Computed values

* aluminum dangling bond with three N neighbours plus an added O atom, near the interface of Si3N4 grown on the polar faces of Al0.25Ga0.75N, interface 1: metal-face Al0.25Ga0.75N(0001)/Si3N4, 0.7 Å into Al0.25Ga0.75N: HSE06 (remark: one site in one model; shallow levels aren't counted; a lower structure may be missing; the passivant also bonds to other atoms; the defect moves or rebonds away from this site) q (E_VBM ≤ EF ≤ E_CBM, Al0.25Ga0.75N) -1 e